When a surface Ta atom (bonded to 10 Ta, and to N of the adsorbate; 0.3 Å above the adsorbate-free surface's top heavy atom; one of 2 alike) beside intact adsorbed SiMe2(NMe2)2 on pristine tantalum (110) substrate (coverage 0.81 per nm²) is calculated with r²SCAN on r²SCAN+rVV10 geometries (remark: at best metastable, as a reacted form is lower), the Ta Bader charge (ground state) is 0.20 e and the Q_Bader of Ta (final state, incl. core-hole charge) is -0.50 e.
When one Ta atom on free-standing monolayer 1H-MoS2 with one S vacancy in the upper face, at 6% biaxial tension (where it lands from above) is calculated with r²SCAN+rVV10, the QTAIM charge of Ta is 1.15 e, the Hirshfeld moment on Ta is 0.01 μB, the total magnetisation is 1 μB, the d_min(Ta–S) is 2.45 Å and the d_min(Ta–Mo) is 2.55 Å.
When a surface Ta atom (bonded to H and 3 N, and to N and C of the adsorbate; level with the adsorbate-free surface's top heavy atom; one of 2 alike) beside reacted SiMe2(NMe2)2 (split into C4H12NSi (on Ta) and C2H6N (on Ta)) on bare θ-TaN(0001), ending in Ta (coverage 1.12 per nm²) is calculated with r²SCAN on r²SCAN+rVV10 geometries (remark: the surface is metastable, as it has a lower form; other products may be lower), the Ta Bader charge (ground state) is 0.97 e and the Q_Bader of Ta (final state, incl. core-hole charge) is 0.38 e.
We ran r²SCAN on an Ta atom dissolved interstitially in amorphous Si₃N₄ (charge 0, mean over cells' lowest sites) (remark: a learned potential made the glass; the guest binds to a flaw of the glass in some cells; charge or spin leaves the guest in some cells) and found that its QTAIM charge of Ta is 1.86 e and its total magnetisation is 1 μB.
When an Y_Zr-Ta_Hf pair in HZO (HfZrO₄) (space group Pc, monoclinic) (polar orthorhombic phase, Hf and Zr in alternate (001) planes, charge 0, atom: Ta with 7 O at 1.93 to 2.26 Å, part of the defect) is calculated with r²SCAN, the net Bader charge on Ta in the ground state is 2.93 e.
When Ta migration by the vacancy mechanism in TiSi2 (space group Cmcm) (on Ti's site, paired with a vacancy of Ti, axes a < c < b) is calculated with r²SCAN, the Bader charge on Ta in the most stable configuration is 0.98 e, the m_Ta, lowest-energy state is 0 μB, the ground-state relaxation volume is -3.8 Å³, the minimum Ta-Si distance in the ground state is 2.59 Å and the minimum Ta-Ti distance in the ground state is 3.33 Å.